Calculated properties

| Crystal | Space group | Case | Theory | Remark | Result |
|---|---|---|---|---|---|
| NaCu7Ga8O16 | C2/m | - | r²SCANh | - | enthalpy of formation -1.58 eV/atom |
| orthorhombic Cr11 Si24 V1 | F222 | - | r²SCANh | - | largest atom-resolved magnetic moment 0.44 μ_B; magnetic polarization J 0.00 T; energy of the lowest non-ferromagnetic order relative to the ferromagnetic state -2 meV per magnetic atom |
| orthorhombic Hf2 Si4 Ta3 | Pnma | - | r2SCAN | - | magnetic moment 0.00 Bohr magnetons per atom |
| HfNi3Si2 | C2/m | (11-3) surface | r2SCAN | on (11−3), next to Hf and Ni | final-state energy for H2S dissociation onto adjacent sites (r2SCAN) -2.51 eV |
| orthorhombic Hf3 Re1 | Immm | - | PBEsol | - | V/N 19.4 Å3/atom |
| orthorhombic N8 Si5 Sr2 | Pmn2_1 | - | HSE06 | - | magnetic moment 0.00 Bohr magnetons per atom |
| trigonal Al4 Fe3 Mn2 | P-3m1 | - | r2SCAN | - | mean formation energy of a set of vacancies 0.29 eV |
| geikielite (MgTiO3) | R-3 | (01-12) surface | r²SCAN+rVV10 | - | surface energy σ 1.55 J/m² |
| B11 ZrAg | P4/nmm | interstitial O | r2SCAN | - | single-atom oxygen binding energy in the host 5.45 eV; partial atomic volume of a single added O atom 8.0 Å³; change in total magnetic moment of the cell on adding one O atom 0.00 μ_B |
| rhombohedral NiCN2 (nickel carbodiimide) | R-3m | - | HSE06 | - | calculated smallest valence-to-conduction band separation at the same k-point 3.67 eV |
| NiIn36Te17Se18 | P3m1 | - | r²SCAN+rVV10 | - | modulus of rigidity 14 GPa; Young's modulus 35 GPa |
| orthorhombic Be2 Cd1 Se3 | Fdd2 | - | r2SCAN | - | ρ 4.96 g/cm3; E_compound − E_competing phases 51 meV/atom; cohesive energy per atom 3.54 eV/atom |
| rhombohedral Cs1 Nd1 Te2 | R-3m | - | HSE06 | 4f levels left out | calculated VBM–CBM gap 1.89 eV |
| hexagonal Al3 Ca2 Os1 (11-20) surface | P6_3/mmc | - | r2SCAN | - | workfunction 3.56 eV |
| orthorhombic S2 Sc4 Si1 | Cmcm | - | r2SCAN | - | crystal elongation from the Wulff construction 1.08; particle flatness (Wulff model) 1.073; surface area fraction of the dominant form on the equilibrium crystal shape 45 %; surface energy weighted by Wulff facet area fractions 1.06 J/m²; energy of formation for a particle 5 nanometres in size -1.320 eV/atom; sphericity of the Wulff shape 0.92 |
| orthorhombic Ba2 Cu5 Pt5 | Pmmm | - | r2SCAN | - | compression modulus 128 GPa |
| AuSi | Cmcm | compare: mixture | RPBE against the same mixture relaxed again | - | E_RPBE(compound) − E_RPBE(competing-phase mixture) -60 meV/atom |
| trigonal In1 Sb1 Sn1 (02-21) surface | P3m1 | - | r²SCAN+rVV10 | - | surface energy σ 0.56 J/m² |
| orthorhombic C1 Hf3 Hg1 | Cmcm | - | r2SCAN | - | enthalpy of formation -0.60 eV/atom |
| Er5GaS4 | I4/m | - | r²SCAN+rVV10 | - | modulus of rigidity 62 GPa; Young's modulus 152 GPa |
| tetragonal Bi2 O1 Sc4 | I4/mmm | - | r2SCAN | - | ρ 6.90 g/cm3; E_compound − E_competing phases 104 meV/atom; cohesive energy per atom 4.72 eV/atom; density of states at the Fermi energy 0.52 per eV per atom |
| tetragonal Cu2 Mg1 Sn1 Te4 | I-42m | face: (0 0 1) | r²SCAN+rVV10, with faces that a learned potential relaxed and DFT didn't | - | E_form of a 5 nm particle from MLFF-relaxed slabs not re-relaxed in DFT -0.241 eV/atom |
| triclinic Cs1 Sb1 Se2 | P-1 | - | r²SCAN+rVV10 | - | magnetic moment 0.00 Bohr magnetons per atom |
| orthorhombic Ba7 Cu24 O32 Sn1 | Fmm2 | - | r²SCAN+U | - | compression modulus 76 GPa |
| trigonal Br1 Pr1 Rh1 (0001) surface | P-3m1 | - | r²SCAN+rVV10 | - | surface energy σ 0.11 J/m² |
| Ti3TaN2 | Cmcm | - | r2SCAN | - | V/N 12.6 Å3/atom |
| tetragonal Sc5 Te1 | P4/mmm | - | r2SCAN | - | V/N 24.1 Å3/atom |
| monoclinic Bi1 Br32 Ga8 Ge3 | C2/m | - | rev-vdW-DF2 | the magnetic order is undecided | largest atom-resolved magnetic moment 0.33 μ_B; magnetic polarization J 0.01 T |
| D03 Fe3Ga | Fm-3m | (211) surface | r2SCAN | - | workfunction 4.25 eV |
| Th2Ir5B4 | Fmmm | (010) surface | r2SCAN | on the Th2Ir side of (010), next to Ir and Th | DFT-r2SCAN reaction barrier for N2 dissociation from the adsorbed molecular precursor 0.95 eV; final-state energy for N2 dissociation onto adjacent sites (r2SCAN) -2.23 eV |
| hexagonal Hf2 N1 Zr1 | P6_3/mmc | - | r2SCAN | - | enthalpy of formation -0.96 eV/atom |
| triclinic Cd8 Hg3 Ru1 Te12 (011) surface | P1 | - | r²SCAN+rVV10 | - | surface energy σ 0.44 J/m² |